| Formula | Symmetry | System | Theory | Remark | Result |
|---|---|---|---|---|---|
| TiPI | P3m1 | - | r2SCAN+rVV10 | - | hole conductivity effective mass (directional harmonic mean) 0.462 m_e |
| K2S | Pnma | on the lattice of Rb2S | vdW-DF-C09 | doubtful | hole conductivity effective mass (directional harmonic mean) 3.201 m_e |
| ordered Cd0.8Hg0.2Se | I-4m2 | - | rSCAN | - | hole conductivity effective mass (directional harmonic mean) 0.165 m_e |
| TiSiO4 | Cmmm | - | PW91 | - | hole conductivity effective mass (directional harmonic mean) 1.798 m_e |
| α-quartz SiO2 | - | pressurized to 10 GPa | PBE+D3(BJ) | doubtful | hole conductivity effective mass (directional harmonic mean) 3.776 m_e |
| zincblende BeS | - | -2% [001] uniaxial strain | DFT (PBE) | - | hole conductivity effective mass (directional harmonic mean) 0.458 m_e; strain energy 2.228 meV per atom; axial stress under uniaxial loading (tensile positive) -2.403 GPa |
| cadmium mercury zinc sulfide (CdHgZn2S4) | Cm | under biaxial strain of -3.6% in the (010) plane | DFT (r2SCAN) | - | hole conductivity effective mass (directional harmonic mean) 0.422 m_e; strain energy 18.60 meV per atom; average in-plane normal stress (+ tensile, − compressive) -3.391 GPa |
| chalcopyrite AgInS2 | - | - | DFT (PBEsol) | doubtful: the gap is so narrow that the bands may be inverted | hole conductivity effective mass (directional harmonic mean) 0.145 m_e |
| ordered MoS1.5Se0.5 | R3m | - | PBE+D3(BJ) | - | hole conductivity effective mass (directional harmonic mean) 0.740 m_e |
| ordered Mg0.5Zn0.5O | P-3m1 | -1.2% [11-20] uniaxial strain | DFT (LDA) | - | hole conductivity effective mass (directional harmonic mean) 1.194 m_e |
| Rb4GeS4 | P-43m | - | DFT (PBEsol) | doubtful | hole conductivity effective mass (directional harmonic mean) 5.438 m_e |
| GaAl3B2N6 | P3m1 | - | DFT (LDA) | - | hole conductivity effective mass (directional harmonic mean) 0.714 m_e |
| LuGa3O6 | Cm | - | RPBE | - | hole conductivity effective mass (directional harmonic mean) 1.066 m_e |
| CaH4ZnO4 | - | free-standing 2D crystal, both in-plane lattice constants changed by +0.5% | DFT (PBE) | doubtful | hole conductivity effective mass (directional harmonic mean) 1.305 m_e |
| Al2GaBAs4 | P-42m | under biaxial strain of +2.4% in the (001) plane | DFT (LDA) | - | hole conductivity effective mass (directional harmonic mean) 0.150 m_e; strain energy 9.410 meV per atom; average in-plane normal stress (+ tensile, − compressive) 3.118 GPa |
| Bi2ScSbSe2Te4 | - | free-standing 2D crystal, both in-plane lattice constants changed by +3% | GLLB-SC | - | hole conductivity effective mass (directional harmonic mean) 1.087 m_e |